r2SCAN+rVV10 gives C6H14Cl4N2Pd [P-1] a mean Bader charge (N) of -1.07 e, a mean Bader charge (H) of 0.16 e, a mean Bader charge (Pd) of 0.64 e, a mean Bader charge (C) of 0.25 e and a mean Bader charge (Cl) of -0.56 e.
r2SCAN+U predicts that barium copper scandium oxide (Ba<sub>2</sub>Cu<sub>3</sub>ScO<sub>6</sub>) [P4/mmm] has a largest spin moment within a sphere of 0.58 μB.